Computed values

rMS-RPBEl gives Cs10AgAuO4Te2 (I4/mmm) (remark: doubtful: it includes the strain energy of another functional's geometry) a ΔE_mix vs. P4/mmm Cs5AgO2Te and P4/mmm Cs5AuO2Te of 0.156 meV atom⁻¹.